r2SCAN+rVV10 gives the reaction SnCl2(g) → SnCl2* (addition to dangling bonds; the Sn atom bridges the two sites) at the two atoms of one dimer (bare Si and bare Si) on otherwise Cl-terminated Si(001)-(2×1) (in-plane supercell area of 2.36 nm²) a zero-point correction to the reaction energy (from the separated reactants to the product) of 0.05 eV.

r2SCAN+rVV10 gives the etch step F(g) → F (on the site's own Si), with the surface's Si-Si parted (the first reaction of F• near the Si-Ge back bond of (*Ge)(*Si)SiF2; once the site has reacted with 1 F2) on Si₀.₅Ge₀.₅(100)-(2×1) with one F per dimer atom (starting bonds around one Si of the site, in Å: r(Si–F) = 1.59 and 1.59, r(Si–Si) = 2.34, r(Si–Ge) = 2.38, lateral cell area 1.22 nm²) (remark: one random arrangement of the alloy) a ZPE(product) − ZPE(separated reactants) of 0.07 eV.